Computed values

Q: What does phonons at Γ and the response to a field (r2SCAN) give for uklonskovite (NaMg(SO$_{4}$)F·2H$_{2}$O)?
A: The low-frequency dielectric constant used as input to AMSET is 5.9 and the ħω_po is 52 meV.

Task: estimate the phonons at Γ and the response to a field (r2SCAN) result for ordered Mg$_{0.875}$Cd$_{0.0625}$Zn$_{0.0625}$O (space group #123).
Answer: low-frequency dielectric constant used as input to AMSET 11.7 and ħω_po 81 meV

Q: What does phonons at Γ and the response to a field (r2SCAN) give for Ta$_{2}$Ni$_{3}$S$_{8}$ (space group #55)?
A: The low-frequency dielectric constant used as input to AMSET is 14.1 and the ħω_po is 24 meV.

Q: What does phonons at Γ and the response to a field (r2SCAN+rVV10) give for AsSe2 (space group P21)?
A: The low-frequency dielectric constant used as input to AMSET is 14.2 and the ħω_po is 16 meV.